ReMoSe4 (P-6m2, No. 187), 2 GPa; PBE+D3(BJ); (V − V0)/V0 -3.395 %
tungsten disulfide, two-dimensional structure, in-plane uniaxial ε = +0.8%, ⊥ shortest lattice translation; GGA-PBEsol; strain energy 0.829 meV atom⁻¹; 2D uniaxial stress σ (positive in tension) 1.156 N/m